Computed values

1. La2ThIr3Cd3 (Amm2): PBEsol electronic density of states near the Fermi level (within about 0.4 eV) 0.590 states/eV per atom, enthalpy of mixing ΔH_mix from the P-62m end members ThIrCd and LaIrCd -12.56 meV/atom
2. Cd3Zn2Se4Te (Cm), (010) surface, 6.5 Å film: PBE+D3 (remark: doubtful: it includes the strain energy of another functional's geometry) surface energy γ 0.53 J/m2
3. rock-salt CsF (Fm-3m): PBEsol lattice parameter a 5.948 Å, ρ_calc 4.794 g cm⁻³, mean nearest-neighbour distance 2.974 Å, min. internuclear distance 2.974 Å [measured: a = 6 Å (rock-salt), density = 4.64 g/cm³ (single crystal)]
4. SnSiC2 (P63mc), (10-10) surface, 5.8 Å film: MACE-MPA-0+D3(BJ) (machine-learned potential) surface energy γ 1.50 J/m2